With r2SCAN+rVV10, we obtain for chromium thiochloride (P3m1) a magnetic moment of 1.0 Bohr magnetons per atom.
Calculations on BaFeNiP2O8 (R3) with DFT-HSE06 yield a magnetic moment of 0.5 Bohr magnetons per atom.
Calculations on ZrVSe₄ (P2₁) with DFT-PBEsol yield a magnetic moment of 0.2 Bohr magnetons per atom.
With DFT-HSE06, we obtain for V₂Ni₃(100) (Cmcm) (film 19.0 angstroms in thickness) a magnetic moment of 0.8 Bohr magnetons per atom.